{"compound": "α-cristobalite SiO2(101) surface with 4.9 single silanol groups/nm²", "system": "reaction O-WF5* + H → O-WF4* + HF (ligand's removal by a hydrogen atom; following O-H* + WF6 → O-WF5* + HF; the grafted W is bonded to one O of the surface), 1.63 nm² cell", "method": "r2SCAN+rVV10", "highest occupied level of the slab relative to the vacuum level before the reaction [eV]": -8.51, "position of the initial slab's lowest empty electronic state relative to E_vac [eV]": -5.16, "Δμ⊥ per cell (TS minus unreacted surface, positive toward vacuum) [e Å]": 0.15}